- orthorhombic FeCoAl2 (Pmma), Sn_Al (next to 2 Co and 6 Fe), 1 in 16: DFT (LDA) average DOS within approximately ±0.4 eV of the Fermi level 0.799 states/eV per atom, spin polarization P close to the Fermi level -26.19 %
- cubic ScHfPtPd (F-43m), neutral V_Sc, 32-atom cell: r2SCAN-L average DOS within approximately ±0.4 eV of the Fermi level 0.709 states/eV per atom
- Nb2Mo2S7Se (P3m1): DFT (r2SCAN) average DOS within approximately ±0.4 eV of the Fermi level 0.353 states/eV per atom
- monoclinic TiNi2Te3 (P2_1/m), Hf_Ti, 1 in 4: rev-vdW-DF2 average DOS within approximately ±0.4 eV of the Fermi level 0.803 states/eV per atom
- cubic MgSc3N (Pm-3m), neutral V_Mg, 35-atom cell: DFT (r2SCAN) average DOS within approximately ±0.4 eV of the Fermi level 0.753 states/eV per atom
- tetragonal Co2HfSi2 (I4/mmm), In_Hf, 20% In: MVS average DOS within approximately ±0.4 eV of the Fermi level 0.567 states/eV per atom
- orthorhombic Ta2CN (Cmc2_1), O_N, 1 in 8: hybrid DFT (HSE06) average DOS within approximately ±0.4 eV of the Fermi level 0.406 states/eV per atom
- monoclinic Ca2Cr3O8 (C2/m): r2SCAN+rVV10 average DOS within approximately ±0.4 eV of the Fermi level 0.333 states/eV per atom, spin polarization P close to the Fermi level 100 %, largest local magnetic moment (spin contribution) 1.950 Bohr magnetons
- monoclinic La8Al2Ge (C2/m): r2SCAN+SOC average DOS within approximately ±0.4 eV of the Fermi level 0.988 states/eV per atom
- tetragonal ordered MoGe0.5Si1.5 (P4mm), Pb_Ge, 1 in 4: TPSS average DOS within approximately ±0.4 eV of the Fermi level 0.161 states/eV per atom
- orthorhombic Mn7As2P2 (Amm2): BEEF-vdW average DOS within approximately ±0.4 eV of the Fermi level 0.762 states/eV per atom, spin polarization P close to the Fermi level -25.99 %, largest local magnetic moment (spin contribution) 3.665 Bohr magnetons
- monoclinic ZrRuSi (Cc): optB88-vdW average DOS within approximately ±0.4 eV of the Fermi level 0.423 states/eV per atom
- cubic MoRh7 (Fm-3m), neutral V_Rh (next to 2 Mo and 10 Rh), 32-atom cell: BEEF-vdW average DOS within approximately ±0.4 eV of the Fermi level 1.202 states/eV per atom
- orthorhombic Sc3CuO (Cmcm): DFT (PBEsol) average DOS within approximately ±0.4 eV of the Fermi level 0.813 states/eV per atom
- trigonal V2SnO6 (P-31m), neutral Vac_V, 27-atom cell: vdW-DF2 average DOS within approximately ±0.4 eV of the Fermi level 0.363 states/eV per atom, total spin magnetic moment of the cell 0.000 Bohr magnetons, largest local magnetic moment (spin contribution) 0.000 Bohr magnetons
- orthorhombic VNi (Pmma): DFT (PBEsol) average DOS within approximately ±0.4 eV of the Fermi level 1.148 states/eV per atom, largest local magnetic moment (spin contribution) 0.001 Bohr magnetons, spin polarization P close to the Fermi level -1.17 %